First-principles data

crystal	system	theory	remark	result
gaseous La(SH)2	name: bis(sulfanyl)lanthanum	binary-encounter-Bethe (BEB) theory on G0W0 levels//ωB97X-D3(BJ)	not checked against measurements	maximum of the total ionization cross section σ_ion(E) for electron collisions 16.7 Å²; electron energy at which the ionization cross section peaks 54 eV
gaseous GaH2(NH3)	name: amminedihydridogallium	binary-encounter-Bethe (BEB) theory on G0W0 levels//ωB97X-D3(BJ)	this method missed its lab check	maximum of the total ionization cross section σ_ion(E) for electron collisions 8.04 Å²
gaseous GaH2(NEtMe)	name: (ethylmethylamido)dihydridogallium	binary-encounter-Bethe (BEB) theory on Hartree-Fock orbitals with an ωB97M-V threshold	this method missed its lab check	maximum of the total ionization cross section σ_ion(E) for electron collisions 14.1 Å²
gaseous SnMe2F2	name: difluorodimethyltin	binary-encounter-Bethe (BEB) theory on Hartree-Fock orbitals with an ωB97M-V threshold	this method missed its lab check	maximum of the total ionization cross section σ_ion(E) for electron collisions 10.2 Å²
gaseous Cr(CO)4(CNMe)	name: tetracarbonyl(methyl isocyanide)chromium	binary-encounter-Bethe (BEB) theory on Hartree-Fock orbitals with an ωB97M-V threshold	not checked against measurements; its ionization threshold is unsure	maximum of the total ionization cross section σ_ion(E) for electron collisions 20.6 Å²; electron energy at which the ionization cross section peaks 92 eV
gaseous SiCl2(thf)	name: dichloro(tetrahydrofuran)silicon	binary-encounter-Bethe (BEB) theory on G0W0 levels//ωB97X-D3(BJ)	this method missed its lab check	maximum of the total ionization cross section σ_ion(E) for electron collisions 22.9 Å²
gaseous Se(NMe2)	name: (dimethylamido)selenium	binary-encounter-Bethe (BEB) theory on G0W0 levels//ωB97X-D3(BJ)	this method missed its lab check	maximum of the total ionization cross section σ_ion(E) for electron collisions 13.1 Å²
gaseous AlCl(OEt)	name: chloro(ethoxo)aluminium	binary-encounter-Bethe (BEB) theory on G0W0 levels//ωB97X-D3(BJ)	this method missed its lab check	maximum of the total ionization cross section σ_ion(E) for electron collisions 14.0 Å²
gaseous SiCl(NH2)3	name: triaminochlorosilane	binary-encounter-Bethe (BEB) theory on G0W0 levels//ωB97X-D3(BJ)	this method missed its lab check	maximum of the total ionization cross section σ_ion(E) for electron collisions 14.8 Å²
gaseous TeO2Br	name: bromodioxotellurium	binary-encounter-Bethe (BEB) theory on Hartree-Fock orbitals with an ωB97M-V threshold	this method missed its lab check; its ionization threshold is unsure	maximum of the total ionization cross section σ_ion(E) for electron collisions 9.72 Å²
gaseous TeH(SMe)	name: hydrido(methanethiolato)tellurium	binary-encounter-Bethe (BEB) theory on G0W0 levels//ωB97X-D3(BJ)	this method missed its lab check	maximum of the total ionization cross section σ_ion(E) for electron collisions 13.4 Å²
gaseous BCl2(NH3)	name: amminedichloroboron	binary-encounter-Bethe (BEB) theory on Hartree-Fock orbitals with an ωB97M-V threshold	this method missed its lab check	maximum of the total ionization cross section σ_ion(E) for electron collisions 11.8 Å²
gaseous CHF=CH	name: 2-fluorovinyl radical	binary-encounter-Bethe (BEB) theory on G0W0 levels//ωB97X-D3(BJ)	this method missed its lab check	maximum of the total ionization cross section σ_ion(E) for electron collisions 5.58 Å²
gaseous Ga(OH)2	name: dihydroxogallium	binary-encounter-Bethe (BEB) theory on Hartree-Fock orbitals with an ωB97M-V threshold	this method missed its lab check	maximum of the total ionization cross section σ_ion(E) for electron collisions 6.36 Å²
gaseous Sb(vinyl)3	name: trivinylantimony	binary-encounter-Bethe (BEB) theory on G0W0 levels//ωB97X-D3(BJ)	this method missed its lab check	maximum of the total ionization cross section σ_ion(E) for electron collisions 20.9 Å²
gaseous PF2	name: phosphorus difluoride	binary-encounter-Bethe (BEB) theory on Hartree-Fock orbitals with an ωB97M-V threshold	this method missed its lab check	maximum of the total ionization cross section σ_ion(E) for electron collisions 4.70 Å²